According to r²SCAN+rVV10, the band of the bend of OH bonded to Al (mixed with the Al-O stretch of OH bonded to Al; the higher in wavenumber of 2 such; 2 modes per cell) on amorphous Al2O3 surface carrying 7.2 × 10¹⁴ OH/cm² (slab model with a cell area of 1.1 nm²) (remark: one small patch, and a learned potential made the glass) has a proportion of the band due to the named motion of 48 %.
At the DFT-PBEsol level, the band of the Si-C stretch of CH3 bonded to Si (mixed with the wag of SiH2 bonded to C and Ge; one mode per cell) at the reacting site after the step SiH3CH3(g) → SiH2CH3* + H* (at the two atoms of one dimer (bare Ge and bare Ge)) on Si(001)-(2×1) surface terminated with hydrogen except at the reaction site (slab model with a cell area of 2.4 nm²) (remark: the product may have lower forms) shows a mean internuclear distance r of the bonds taking part in the stretch of 1.874 Å.
At the B3LYP-D4/C-PCM level, the first intermediate in the aqueous cleavage of the Ge-Ge bond of GeH2F-GeH3 (a cluster model of germanium) by water (3 further explicit waters, in pure water, associative path; at this point: adduct) shows a Ge-Ge bond distance (bond to the leaving group) of 2.436 Å, a Ge–O distance to the incoming group of 2.082 Å and a bond angle between the newly attached and departing groups of 89 degrees.
At the r²SCAN+rVV10 level, the etch step (*C)3SiH + HF(g) + H2O(g) → (*C)3SiF + H2(g) + H2O(g) (HF replacing H, with H2O as the proton's relay) on SiC (4H polytype, (0001) surface, each top Si singly H-terminated) (lateral cell size: 0.98 nm²) (remark: this method missed its lab check on barriers; on the hexagonally stacked one of this polytype's two terraces) shows an E_act (adsorbed reactants → TS) of 1.36 eV, a ΔETS vs. isolated reactants of 0.71 eV and a backward barrier from the surface-bound products of 2.33 eV.
According to DFT-r2SCAN, Mo Σ5 (001) twist GB (bcc) with Si (Γ = 1/0.99 atoms/nm²) (remark: not checked against measurements) has a solute energy at the most stable free-surface site on either side of the fracture, relative to substitutional solution in bulk Mo (negative = segregates) of -1.87 eV.
At the PBEsol ΔSCF on r²SCAN geometries level, C on As's site next to C on As's site in CuAu-I ordered InGaAs2 (space group P-4m2) (In and Ga in alternate (001) planes (the real alloy is mostly random), charge +2, atom: C with 1 C at 1.26 Å and 1 Ga at 2.09 Å, part of the defect) (remark: such values missed their lab check; one k-point can split like atoms by about 0.3 eV) shows a ΔEB(C 1s) relative to C_As (q = -1) of 1.38 eV.
According to ωB97M-V//r²SCAN+rVV10, atomic F adsorbed on bare anatase TiO2(101) (surface concentration 0.86E14 cm-2) (remark: not checked against measurements) has a binding energy to the surface (negative if bound) of -1.60 eV and an adsorption energy using one-half the total energy of free F2 as the zero of -0.78 eV.
According to HSE06 on r²SCAN geometries, ZnO (space group P63mc) doped with 1.2×10²¹ cm⁻³ Mo (2.78% of the Zn sublattice) (neutral impurities periodically arranged on sites of 3m symmetry, undoped crystal's r2SCAN cell dimensions, no spin-orbit interaction) (remark: not checked against measurements) has a doped-to-undoped band velocity ratio at the Fermi surface, corrected for supercell band folding of 0.98, a Bloch character of the unfolded band at the Fermi energy of 93 %, a Mo contribution to the band at the Fermi level of 2.8 % and a replaced-atom character of the undoped band at the Fermi surface of 1.2 %.